Calculated properties

orthorhombic MgSiP$_{2}$ (Pna2$_{1}$, #33); r2SCAN; rigidity modulus 37 GPa; Young's modulus of elasticity 96 GPa
monoclinic WTi$_{3}$ (P2$_{1}$/m, #11); r2SCAN; heat of formation 0.04 eV per atom
hexagonal V$_{3}$Ba$_{5}$O$_{13}$ (P6$_{3}$/m, #176); r²SCAN+U; mean atomic volume 17.9 Å3/atom
monoclinic HgCu$_{2}$SiSe$_{3}$S (Cm, #8); r2SCAN; net magnetization 0.00 μB/atom
orthorhombic HgLi$_{2}$SiO$_{4}$ (Pmn2$_{1}$, #31); r2SCAN; mass density 5.70 g/cm³; energy relative to competing phases 13 meV atom⁻¹; cohesive energy 4.59 eV per atom
MgNi2O4 (Cccm); r²SCAN+U; mass density 4.91 g/cm³; energy relative to competing phases 4 meV atom⁻¹
monoclinic AlGa$_{3}$Cu$_{4}$Te$_{8}$ (C2, #5); r²SCAN+rVV10; mass density 5.81 g/cm³; energy relative to competing phases 0 meV atom⁻¹; cohesive energy 3.41 eV per atom
monoclinic Al$_{4}$BeB$_{2}$O$_{10}$ (Pc, #7); r2SCAN; mean atomic volume 8.2 Å3/atom
(10$\bar{1}$0)-oriented hexagonal Ga$_{5}$O$_{6}$N surface (P6$_{3}$mc, #186); r²SCAN+rVV10; IP 7.53 eV
LaTmSe3 (Cmcm); r²SCAN+rVV10; mean atomic volume 26.7 Å3/atom
rhombohedral V$_{2}$Mn$_{13}$O$_{30}$ (R$\bar{3}$, #148), pair: Mn V; PET-OMATPES, in a cluster expansion on structures that the potential relaxed and DFT didn't (remark: not scaled to DFT); ordering energy from an MLIP-based cluster expansion, scaled to DFT 56 meV atom⁻¹
(11$\bar{1}$)-oriented monoclinic Al$_{19}$Zn$_{20}$Sb$_{3}$As$_{20}$S$_{18}$ surface (Cm, #8); r2SCAN; surface energy γ 0.69 J/m²